Simulation summary

the F-43m CdTe host with lithium incorporated at 6.25% of the cadmium lattice positions (9.0×10²⁰ cm⁻³) (periodically repeated neutral impurity, at the pure host's r2SCAN+rVV10 lattice constants, SOC not included) was studied in TASK on r2SCAN geometries (remark: not checked against measurements), where its Fermi level position below the VBM in a rigid-band model of the undoped host with the same number of holes equals 0.199 eV and its rigid-band density of states at the Fermi level of the undoped host at the same hole concentration equals 7.1e+21 per eV per cm³.
Within RPBE//rev-vdW-DF2, ZrHCpCl2 adsorbed on Al-terminated D023-ZrAl3(110) (remark: the same calculation in rev-vdW-DF2 missed its lab check) is found to have an energy of formation from Zr(s), CH4(g), HCl(g) and H2(g) of 1.61 eV.